Computed values

According to r²SCAN, an O atom (bonded to 4 In; 3.51 Å from the defect) at an O vacancy (charge +2; the missing O was bonded to 1 In and 2 Ga; nearest metals Ga at 1.7 Å, Ga at 2.2 Å, In at 2.3 Å, Zn at 3.1 Å and In at 3.3 Å) in amorphous mixed oxide of indium, gallium and zinc in the atomic proportions 2:1:1 (remark: such values missed their lab check; a learned potential made the glass; includes a lasting rearrangement of the glass) has a nuclear quadrupole coupling constant C_Q of ¹⁷O of 2.50 MHz and a η (EFG) of 0.32.

According to HSE, N on O's site next to N on O's site in ZrSiO4 in I41/amd (charge -1, spin 1/2, about C1 symmetry, nucleus: Si with 3 O at 1.62 to 1.63 Å and 1 N at 1.71 Å, 1.71 Å from the atom with the most spin) (remark: this charge is never the stable one; the isotropic part lacks core polarization) has a ²⁹Si principal hyperfine coupling constant (smallest in magnitude) of 29.5 MHz, an intermediate-magnitude principal value of the ²⁹Si hyperfine tensor of 31.0 MHz and a ²⁹Si HF tensor principal value Aii (largest in magnitude) of 33.5 MHz.

At the r2SCAN+rVV10 level, the etch step *TaBr2 + *Br → TaBr3(g) (the Ta is an adatom, and takes Br from the terrace) on Ta(110) with a terrace Br density of 3.3 per nm² (A = 1.23 nm² per surface cell) (remark: other bonds change too) shows a ΔE_ZPE for the activation barrier of -0.01 eV.

At the PBEsol on HSE06 geometries level, the Sn(Hf)–La(Hf) center in baddeleyite-type HfO2 (charge 0, spin 1/2, about C1 symmetry, nucleus: O with 1 Sn at 2.00 Å, 1 Hf at 2.09 Å, 1 O at 2.14 Å and 1 La at 2.41 Å, 2.14 Å from the atom with the most spin) shows a ¹⁷O hyperfine coupling (Axx + Ayy + Azz)/3 of -35.9 MHz, a ¹⁷O anisotropic HFCC A_aniso (A∥ = A_iso + 2A_aniso) of -56.3 MHz, a CQ(¹⁷O) of 5.52 MHz and a net unpaired spin inside the atomic Voronoi polyhedron of 0.353 electrons.

At the rev-vdW-DF2//r2SCAN+rVV10 level, the reaction NH3(g) → N(surface) + 3/2 H2(g) on Si(100)-p(2×2) + 10.2 N/nm², adsorbed on the bare buckled-dimer surface (A = 1.18 nm² per surface cell) (remark: r2SCAN+rVV10 missed its lab check on metals; a rebuilt layer, which a real surface needn't reach) shows an average ΔE of reaction over the coverage range from zero to the present coverage of -0.54 eV.

At the r2SCAN+rVV10 level, the band of the torsion of OH bonded to Hf (one mode per cell) at the reacting site before the step Hf-O-H* + Ti(OMe)4 → Hf-O-Ti(OMe)3* + MeOH (earlier: HfCl4 binds at O-H and loses Cl as HCl, then H2O replaces the grafted group's Cl with OH, releasing HCl (three times)) on alpha-cristobalite SiO2 (101) surface carrying 4.9 × 10¹⁴ single silanols/cm² (A_cell = 1.6 nm²) (remark: such values missed their lab check in r2SCAN+rVV10; less sure, as it couples to atoms that were held) shows a harmonic frequency of 429 cm⁻¹ and a harmonic wavenumber after deuteration (H → D) of 328 cm⁻¹.

According to rev-vdW-DF2, the band of the antisymmetric Ga-N stretch of N bonded to three Ga and Si (the higher in wavenumber of 2 such; one mode per cell) at the reacting site after the step SiMe3(NMe2) → SiMe3* + NMe2* on adsorbate-free GaN(10-10) (A_cell = 1.0 nm²) (remark: the product may have lower forms) has a mean length of the bonds involved in the stretch of 1.988 angstrom.

According to rev-vdW-DF2, TaI5* → TaI4* + I* on H-precovered, Si-terminated TaSi2(10-12) (13.8 H/nm²) (lateral cell area: 1.53 nm²) (remark: this method missed its lab check on clean surfaces' barriers; the surface itself rearranges; the layer rearranges into a higher form than its reference, and a lower one may exist; the clean surface was searched harder than the layer; it binds differently on the clean surface; the clean surface's value is doubtful) has a coverage-induced shift of the transition-state energy from its clean-surface value, both relative to the gas phase of 2.27 eV.

According to DD-RSH-CAM, Mo on Mg's site in Mg3CdTe4 in P-43m (an ordered alloy) (remark: spin-orbit coupling matters here, and is left out; less sure for a partly filled d or f shell) has a (2+/+) thermodynamic transition level above the valence band edge of 0.60 eV, a (2+/+) thermodynamic transition level below the conduction band edge of 2.76 eV, a (+/0) thermodynamic transition level above the valence band edge of 1.35 eV, a donor ionization energy (+/0) of 2.00 eV, an acceptor ionization energy (0/-) of 2.40 eV and a (0/-) thermodynamic transition level below the conduction band edge of 0.96 eV.

According to r²SCAN, an O atom (bonded to 1 In and 2 Ga; 2.33 Å from the defect) at interstitial H (charge -1; as a hydroxyl; nearest metals Zn at 2.3 Å, Ga at 2.5 Å, In at 2.7 Å, In at 3.0 Å and Ga at 3.1 Å) in amorphous mixed oxide of indium, gallium and zinc in the atomic proportions 2:3:1 (remark: such values missed their lab check; a learned potential made the glass; it may ionize in a larger cell; metals trap two of the electrons, and in HSE06 such forms are almost never as stable as charge +1; includes a lasting rearrangement of the glass) has a nuclear quadrupole coupling constant C_Q of ¹⁷O of 5.43 MHz and a η (EFG) of 0.40.

At the HSE06 on r2SCAN geometries level, a Zn atom (neighbours O at 1.96, 2.00 and 2.02 Å; H at 1.65 Å; nearest metal Zn at 2.93 Å; 1.65 Å from the defect) at interstitial H (charge -1; as H on metal; nearest metals Zn at 1.7 Å, Zn at 1.7 Å, Zn at 3.2 Å, Ga at 3.3 Å and Ga at 3.3 Å) in non-crystalline Ga-Zn oxide of metal composition Ga:Zn = 1:1 (remark: such values missed their lab check; a learned potential made the glass; usually not the lowest form at this charge) shows a zinc-67 quadrupolar coupling C_Q of 15.9 MHz and a η (EFG) of 0.50.

At the HSE level, the H(i)–Sc(Hf) center in HfZrO4 in #7 (overall spin moment 1 μB when the defect charge is -1, 0 μB when it is -2) (remark: one charge is never the lowest (negative U); such energies were too low in their lab check) shows an E_opt (vertical), electron photoionization to the conduction band from charge -2 of 4.82 eV.

According to r2SCAN on HSE06 geometries, the Zr(Ga)–Li(Ga) center in monoclinic Ga2O3 (charge +1, spin 1, on the Ga site with 4 O at a mean 1.84 Å and the Ga site with 6 O at a mean 2.00 Å, about C1 symmetry, nucleus: Ga with 6 O at 1.92 to 2.09 Å, 2.02 Å from the atom with the most spin) (remark: the isotropic part lacks core polarization; in a test radical the isotropic part was over 25% off the all-electron value) has a ⁶⁹Ga isotropic hyperfine coupling of -33.0 MHz and a ⁶⁹Ga anisotropic hyperfine parameter b (A∥ = a + 2b) of -0.41 MHz.

According to r²SCAN, an O atom (bonded to 2 In and 1 Ga; to 2 In, 1 Ga and 1 Zn without the defect; 2.75 Å from the defect) at interstitial H (charge +1; as a hydroxyl; nearest metals Zn at 2.6 Å, In at 2.6 Å, In at 2.7 Å, Zn at 2.9 Å and Ga at 3.2 Å) in InGaZnO4 (amorphous, quench rate = 270 K/ps) (remark: such values missed their lab check; a learned potential made the glass; includes a lasting rearrangement of the glass) has a nuclear quadrupole coupling constant C_Q of ¹⁷O of 4.98 MHz and a η (EFG) of 0.28.

According to r²SCAN, the 10 non-hydroxyl O atoms (those within 4 Å of the defect) at interstitial H (charge -1; as a hydroxyl; nearest metals In at 2.5 Å, In at 2.6 Å, In at 2.7 Å, In at 2.9 Å and In at 3.0 Å) in amorphous In2O3 (a-In2O3) (remark: not checked against measurements; a learned potential made the glass; it may ionize in a larger cell; metals trap two of the electrons, and in HSE06 such forms are almost never as stable as charge +1; without the cell's charged background, about 0.2 eV higher per unit of positive charge) has a site-averaged initial-state O 1s CLBE shift relative to the same sites without the defect of -0.09 eV.

According to r²SCAN, cubic TiN in #225 (uniaxial tension along [111] superimposed on a constant hydrostatic pressure of 8 GPa, other stress components relaxed, stress and strain relative to the hydrostatic state) (remark: past the first instability in r2SCAN) has a minimum phonon frequency over q-points commensurate with a small supercell at a tensile strain of 17.5% (excluding acoustic modes at Γ, imaginary given as negative) of -0.33 THz.

At the HSE level, an added F atom (bonded to 1 Al at 1.67 Å; 0.8 Å into the amorphous SiO2 from the interface at the metal face (0001) of Al0.25Ga0.75N) at a Ga dangling bond (backed by three N) with added F (charge 0; at the interface at the metal face (0001) of Al0.25Ga0.75N) in a stack of SiO2 on the polar faces of Al0.25Ga0.75N (remark: one small model of the interface; the passivant doesn't stay bonded at the defect; the defect has rebonded away from its first site) shows a ground-state IAO charge of F of -0.57 e.

At the r2SCAN+rVV10//rev-vdW-DF2 level, CH2OH on Ru(0001) with 2.9 preadsorbed CH2CHCH2 per nm² (lateral cell area: 1.02 nm²) (remark: the same calculation in rev-vdW-DF2 missed its lab check on clean surfaces) shows a formation energy relative to CH4(g), H2O(g) and H2(g) of 0.88 eV and an adsorption energy penalty vs. the clean surface (positive = weaker binding) of 0.14 eV.

According to r²SCAN, Bi on Ge's site at the perfect screw dislocation in cubic Ge in #227 (Burgers vector 1/2⟨110⟩, line along ⟨110⟩, core structure: glide set, reconstructed with a double period, one defect per 16.1 Å of line) (remark: this method missed its lab check in Si; the clean core has a lower form, which was corrected for) has a binding energy to the dislocation (positive = attractive) at a Fermi level 0.05 eV above the VBM of 0.38 eV and a binding energy to the dislocation (positive = attractive) at a Fermi level 0.15 eV above the VBM of 0.42 eV.

At the rev-vdW-DF2 level, Ti(N(CH3)2)2Cl2 adsorbed on Al-terminated Al3Ti(110) precovered with 2.9 CH3CH(CH2)CH3 per nm² (lateral cell area: 1.4 nm²) (remark: the search may have missed a lower arrangement of the layer; a rough estimate, and no saddle; the path's top lies elsewhere) shows an energy for the molecule to squeeze through the adlayer, with the gas-phase molecule as zero of 0.27 eV.

According to r2SCAN+rVV10 on rescaled rev-vdW-DF2 geometries, the (112) slab of tetragonal WSi2 with one Pd atom substituted at the W site 3.1 Å below its Si-terminated surface (remark: the same calculation in rev-vdW-DF2 missed its lab check on pure metals) has a formation energy of substitutional Pd on the W site (referenced to the elemental solids) of 0.89 eV and an impurity segregation energy, E(this site) − E(same site type 5.1 Å deep) of -0.57 eV.

According to ωB97M-V//ωB97X-D3(BJ), the dissociation of gas-phase LaCl3(CO)⁺ into LaCl2(CO)⁺ and Cl (remark: not checked against measurements) has a D(0 K) of 1.18 eV.

At the HSE06-D3//r2SCAN+rVV10 level, GaMe3 adsorbed on diamond(111), with one H on each top C atom (coverage 1.14 × 10¹⁴ cm⁻², molecular state) (remark: not checked against measurements) shows an E_ads (negative for stable adsorption) of -0.49 eV.

According to rev-vdW-DF2, SiBrCl2 adsorbate on the Si-terminated (021) surface of ZrSi2 (axis setting c < a < b) has a shortest bond between an Si atom of the adsorbate and an Si atom of the surface of 2.31 angstrom, a shortest Br–Zr bond length between adsorbate and surface of 3.13 angstrom, a r(Cl–Si) within the adsorbate of 2.07 angstrom and a r(Si–Br) within the adsorbate of 2.29 angstrom.